{"compound": "P63/mmc Ti3AlC2(0001) on Pm-3m PbTiO3(100)", "method": "r2SCAN+rVV10 with HSE06 band edges", "remark": "this method failed a lab check: a barrier's change between two metals on one substrate", "Ec − EF at the interface [eV]": -0.0174, "EF − Ev at the interface [eV]": 2.72}
{"compound": "SrTl(100) on top of Sc2Si2O7(110)", "method": "r2SCAN+rVV10 with HSE06 band edges", "remark": "this method failed a lab check: a barrier's change between two metals on one substrate", "Ec − EF at the interface [eV]": 0.649, "EF − Ev at the interface [eV]": 5.74}
{"compound": "P41212 Ti5Si4(001) on P42/mnm MgTa2O6(100)", "method": "r2SCAN+rVV10 with HSE06 band edges", "remark": "this method failed a lab check: a barrier's change between two metals on one substrate", "Ec − EF at the interface [eV]": 0.391, "EF − Ev at the interface [eV]": 4.05}
{"compound": "monolayer SnSe on TiTe2", "method": "r2SCAN+rVV10 with HSE06 band edges", "remark": "this method failed a lab check: a barrier's change between two contacts, against spectra", "Ec − EF at the interface [eV]": 1.41, "EF − Ev at the interface [eV]": 0.140}